Calculated properties

formula & method & remark & result \\
\hline
Cu self-adatom on Cu(100) with 25 at.% Mg in the outermost layer & RPBE & not checked against measurements; the adatom is metastable, as it's lower once it enters or rearranges the surface; the added element's arrangement is assumed & hopping diffusion barrier E_hop along the lowest-barrier direction 0.453 eV; adatom–surface atom exchange barrier, Eex 0.267 eV \\
a single Cu adatom on Co(0001) with Sn in a quarter of its top layer & RPBE & not checked against measurements; the added element's arrangement is assumed & hopping diffusion barrier E_hop along the lowest-barrier direction 0.400 eV \\
isolated Ir atom on Ru(0001) precovered with 1 ML of fcc-site H & RPBE & the same calculation in r2SCAN+rVV10 missed its lab check on barriers; the adatom is metastable, as it's lower once it enters or rearranges the surface; it may sink or react before it hops & hopping diffusion barrier E_hop along the lowest-barrier direction 1.103 eV \\
single Mo adatom on Ta(110) with Ni in a quarter of its top layer & DFT (PBEsol) & not checked against measurements; the added element's arrangement is assumed & hopping diffusion barrier E_hop along the lowest-barrier direction 1.615 eV; adatom–surface atom exchange barrier, Eex 0.265 eV \\
a single Ti adatom on Ir(111) & DFT (PBEsol) & the same calculation in r2SCAN+rVV10 missed its lab check on barriers & hopping diffusion barrier E_hop along the lowest-barrier direction 0.425 eV \\
isolated Cu adatom on a pseudomorphic Mo monolayer on W(110) & DFT (PBEsol) & not checked against measurements; the added element's arrangement is assumed & hopping diffusion barrier E_hop along the lowest-barrier direction 0.262 eV \\
single Ru adatom on Mo(110) with Bi in a quarter of its top layer & DFT (PBEsol) & not checked against measurements; the adatom is metastable, as it's lower once it enters or rearranges the surface; it may sink or react before it hops; the adatom is partly embedded, or the surface buckles under it; the added element's arrangement is assumed & hopping diffusion barrier E_hop along the lowest-barrier direction 1.287 eV; adatom–surface atom exchange barrier, Eex 0.184 eV \\
one ruthenium atom adsorbed on a graphene sheet & r²SCAN+rVV10 & this method missed its lab check on barriers & hopping diffusion barrier E_hop along the lowest-barrier direction 0.499 eV \\
a single Rh adatom on Rh(111) with Sb in a quarter of its top layer & r²SCAN+rVV10 & not checked against measurements; the slab's magnetism may be an artefact; the added element's arrangement is assumed & hopping diffusion barrier E_hop along the lowest-barrier direction 0.149 eV \\